Computed values

cristobalite-like GeSe2 [I-42d], P on Ge's site
functional: DD-RSH-CAM
remark: this method missed its lab check
transition level above valence band (+1/-1): 1.83 eV
transition level below conduction band (+1/-1): 1.04 eV

H3O⁺-assisted hydrolysis of Si(OH)3–OSiH3 (a cluster mimicking SiO2) at the Si–O bond in water, 3 additional explicit H₂O, etchant at 1 mol L⁻¹, associative reaction path
functional: LC-ωPBE-D3(BJ)/SMD//B3LYP-D4
remark: this method missed its lab check; probably too high, as the hydronium must stay beside the bond
Gibbs energy barrier at 25 °C (largest rise from the reactants or any minimum reached first): 86.9 kJ/mol
log10 of the Eyring rate per bond in s⁻¹ (25 °C, 1 mol/L of etchant): -2.4

the gas-phase dissociative ionization e⁻ + WO2(NMe2) → WO(NMe2)⁺ + O + 2 e⁻
functional: B2GP-PLYP-D3(BJ)//ωB97X-D3(BJ)
remark: not checked against measurements; a ground state's spin is unsure
thermochemical threshold energy at 0 K: 14.70 eV

diamond cubic Si [Fd-3m], interstitial tantalum (Ta_i), charge +2, spin 3/2, about Td symmetry, nucleus: Si with 4 Si at 2.35 to 2.36 Å, 6.1 Å from the atom with the most spin, mean of 24 alike
functional: hybrid DFT (HSE06)
remark: sensitive to the k-mesh
net spin on the atom (in its Voronoi cell): 0.008 electrons
net s spin on the atom (in its PAW sphere): 0.001 electrons
net p spin on the atom (in its PAW sphere): 0.002 electrons

hexagonal La2O3 [P-3m1], Cu on La's site, in its lowest form at each charge
functional: hybrid DFT (HSE06)
remark: not checked against measurements
transition level above valence band (0/-1): 1.52 eV
pressure coefficient of the transition level's height above the valence band (0/-1): 6 meV/GPa
pressure coefficient of the transition level's depth below the conduction band (0/-1): -1 meV/GPa

α-cristobalite SiO2(101) with 4.9 F per nm², etch step (*O)2SiF2 + H(g) → (*O)SiHF2 + *O• (H• breaking the Si-O back bond, from the Si side; once the site has reacted with 1 HF), 1.63 nm² cell
functional: HSE06-D3(BJ)//r2SCAN+rVV10 with a ωB97M-V cluster correction
remark: not checked against measurements
adsorption energy before reaction (negative if bound): -0.01 eV

H2 adsorbed on Ir(111) precovered with 1.2 (MeCp) per nm², 1.61 nm² cell
functional: rev-vdW-DF2
H-H bond length within the adsorbate: 0.75 Å

the gas-phase dissociative ionization e⁻ + ReO2Cl → ReOCl + O⁺ + 2 e⁻
functional: PBE0-D3(BJ)//ωB97X-D3(BJ)
remark: not checked against measurements
thermochemical threshold energy at 0 K: 20.45 eV

hydrogenated amorphous SiC with 42 atomic percent hydrogen (simulated as Si40C44H60), reaction Si-C + HF → Si-F + H-C of one molecule with one Si-C bond, for one 1.9 Å bond chosen for a low-energy transition state, attacked Si bonded to 4 C, leaving C bonded to 4 Si at 84°, 104° and 136° to that bond
functional: rev-vdW-DF2 on r2SCAN+rVV10 geometries
remark: the same calculation in r2SCAN+rVV10 missed its lab check on reaction energies; the glass is a bond-switching model
reaction energy (from the free gas and the empty glass, negative if favourable): -0.93 eV

InGaZnO4 in a low-density amorphous state at 4.75 g/cm³, O atom (bonded to 2 Ga and 1 Zn at 1.81 to 1.96 Å) (the higher in coupling of 2 such), defect-free quenched configuration #5
functional: DFT (r2SCAN)
remark: such values missed their lab check; a learned potential made the glass
quadrupole coupling C_Q of ¹⁷O: 5.05 MHz
field-gradient asymmetry η: 0.63

β-Si3N4(0001) with 6.0 NH2 and 6.0 NH per nm², band of the antisymmetric Mo-F stretch of F bonded to Mo (mixed with the wag of NH2 bonded to Si; motion of the slab's own bonds; 5 modes per cell) at the reacting site before the step N-MoF5* + N2H4 → N-MoF4(NHNH2)* + HF (earlier: MoF6 binds at N-H and loses F as HF; one surface proton had also moved), 1.5 nm² cell
functional: rev-vdW-DF2
mean length of the stretching bonds: 1.912 Å

shorted MFM stack of NbN(110)/o-Hf0.5Zr0.5O2(001) (Pca21)/NbN(110), film thickness 8 cation planes, ordered cation arrangement, misfit strain taken up by rock-salt NbN, sharp interfaces, no domain walls, P measured from cubic fluorite
functional: r2SCAN+rVV10
remark: the same calculation in HSE06 missed its lab check
electron barrier (interface that the polarization points away from): 1.77 eV
electron barrier (interface that the polarization points toward): 0.43 eV
hole barrier (interface that the polarization points away from): 2.82 eV
hole barrier (interface that the polarization points toward): 4.17 eV